Task: estimate the LDA result for orthorhombic GeSiO4 (space group No. 65) (on the lattice of SnSiO4).
Answer: computed band gap 1.1 eV

Task: estimate the PBEsol result for tetragonal BZO (BaZrO3) (space group No. 99) (on the lattice of PbZrO3).
Answer: average nearest-neighbor distance ⟨dNN⟩ 2.237 angstrom and mean Ba-site bond distance (CN = 4) 2.903 angstrom